{"compound": "calcite-type VBO₃", "system": "start: r²SCAN+U", "method": "DFT (r2SCAN+U)", "energy gap E_g of the r²SCAN+U calculation used as input to G₀W₀ [eV]": 1.04}
{"compound": "cubic spinel CoFe₂O₄", "system": "start: r²SCAN+U", "method": "DFT (r2SCAN+U)", "energy gap E_g of the r²SCAN+U calculation used as input to G₀W₀ [eV]": 0.83}